## barium strontium indium arsenide (BaSr2In2As4) [C2/m]
r²SCAN+rVV10 results
elastic stiffness constant C44: 12.4 GPa
elastic stiffness constant C55: 21.9 GPa
elastic stiffness constant C66: 26.3 GPa
elastic stiffness constant C15: 0.2 GPa
elastic stiffness constant C25: -5.0 GPa
elastic stiffness constant C35: 4.1 GPa

## In2O7Si2 [Fd-3m]
r2SCAN results
elastic stiffness constant C11: 468 GPa
elastic stiffness constant C12: 160 GPa
elastic stiffness constant C44: 86.1 GPa

## BiI5K2O15 [Aem2]
r2SCAN results
elastic stiffness constant C11: 55.3 GPa
elastic stiffness constant C12: 25.9 GPa
elastic stiffness constant C13: 8.2 GPa
elastic stiffness constant C22: 69.1 GPa
elastic stiffness constant C23: 23.0 GPa
elastic stiffness constant C33: 57.3 GPa

## manganese selenide (Mn3Se4) [P-1]
r2SCAN results
elastic stiffness constant C24: 8.2 GPa
elastic stiffness constant C25: 3.3 GPa
elastic stiffness constant C26: -8.5 GPa
elastic stiffness constant C34: -0.1 GPa
elastic stiffness constant C35: 5.3 GPa
elastic stiffness constant C36: -7.3 GPa

## YbRuB4 [Pbam]
r2SCAN results
elastic stiffness constant C44: 180 GPa
elastic stiffness constant C55: 186 GPa
elastic stiffness constant C66: 216 GPa

## tantalum iridium telluride (TaIrTe4) [Cm]
r²SCAN+rVV10 results
elastic stiffness constant C11: 36.7 GPa
elastic stiffness constant C12: 17.4 GPa
elastic stiffness constant C13: 19.8 GPa
elastic stiffness constant C22: 121 GPa
elastic stiffness constant C23: 34.4 GPa
elastic stiffness constant C33: 113 GPa

## gadolinium hafnium oxide (Gd4Hf3O12) [P-1]
r2SCAN results
elastic stiffness constant C45: 4.2 GPa
elastic stiffness constant C46: 2.0 GPa
elastic stiffness constant C56: 7.1 GPa

## intermetallic Sc4Ni3Ru [P4/mmm]
r2SCAN results
elastic stiffness constant C11: 207 GPa
elastic stiffness constant C12: 75.5 GPa
elastic stiffness constant C13: 95.2 GPa
elastic stiffness constant C33: 170 GPa
elastic stiffness constant C44: 52.9 GPa
elastic stiffness constant C66: 51.4 GPa

## vanadium manganese silicide (V4Mn5Si) [P4/mmm]
r2SCAN results
elastic stiffness constant C11: 187 GPa
elastic stiffness constant C12: 68.2 GPa
elastic stiffness constant C13: 32.5 GPa
elastic stiffness constant C33: 262 GPa
elastic stiffness constant C44: 91.1 GPa
elastic stiffness constant C66: 101 GPa

## intermetallic Sr3In2Ga4 [C2/m]
r2SCAN results
elastic stiffness constant C46: -7.3 GPa

## BaLaBi2S6 [P21/c]
r²SCAN+rVV10 results
elastic stiffness constant C46: 1.3 GPa

## Zn2FeSbO6 [R3]
r²SCAN+U results
elastic stiffness constant C11: 342 GPa
elastic stiffness constant C12: 163 GPa
elastic stiffness constant C13: 128 GPa
elastic stiffness constant C33: 281 GPa
elastic stiffness constant C44: 75.1 GPa
elastic stiffness constant C14: 3.2 GPa